Relaxed structures from a DFT study of a free-standing 1.03 nm diameter [100] nanowire of ZrN (Fm-3m); 32 atoms per repeat

They can include metastable forms, forms that only their symmetry keeps from distorting, and reference structures, such as a clean host or a free molecule. Many lattices were held, and may come from another functional.

A wire (16 N and 16 Zr atoms), relaxed in PBEsol:
32
Lattice="4.5823 0 0 0 20.7 0 0 -10.35 17.9267" pbc="T F F"
N 0 5.175 4.269
Zr 2.291 5.175 4.399
N 2.291 3.522 5.681
N 2.291 6.828 5.681
Zr 0 3.601 5.851
Zr 0 6.749 5.851
N 0 1.893 7.311
N 0 5.175 7.325
N 0 8.457 7.311
Zr 2.291 2.063 7.389
Zr 2.291 5.175 7.374
Zr 2.291 8.287 7.389
N 2.291 0.48 8.963
Zr 0 0.61 8.963
N 2.291 3.536 8.963
Zr 0 3.586 8.963
Zr 0 6.764 8.963
N 2.291 6.814 8.963
Zr 0 9.74 8.963
N 2.291 9.87 8.963
Zr 2.291 2.063 10.538
Zr 2.291 8.287 10.538
N 0 1.893 10.616
N 0 5.175 10.602
Zr 2.291 5.175 10.552
N 0 8.457 10.616
Zr 0 3.601 12.076
Zr 0 6.749 12.076
N 2.291 3.522 12.246
N 2.291 6.828 12.246
Zr 2.291 5.175 13.528
N 0 5.175 13.658

A wire (16 N and 16 Zr atoms), relaxed in r2SCAN:
32
Lattice="4.5823 0 0 0 20.7 0 0 -10.35 17.9267" pbc="T F F"
N 0 5.175 4.247
Zr 2.291 5.175 4.37
N 2.291 3.494 5.645
N 2.291 6.856 5.645
Zr 0 3.584 5.835
Zr 0 6.766 5.835
N 0 1.857 7.286
N 0 5.175 7.313
Zr 2.291 5.175 7.342
N 0 8.493 7.286
Zr 2.291 2.046 7.372
Zr 2.291 8.304 7.372
N 2.291 0.457 8.964
Zr 0 0.58 8.963
N 2.291 3.523 8.964
Zr 0 3.556 8.963
Zr 0 6.794 8.963
N 2.291 6.827 8.963
Zr 0 9.77 8.963
N 2.291 9.893 8.963
N 0 1.857 10.64
Zr 2.291 2.046 10.555
N 0 5.175 10.614
Zr 2.291 5.175 10.584
Zr 2.291 8.304 10.554
N 0 8.493 10.641
Zr 0 3.584 12.092
Zr 0 6.766 12.092
N 2.291 3.494 12.282
N 2.291 6.856 12.282
Zr 2.291 5.175 13.556
N 0 5.175 13.679
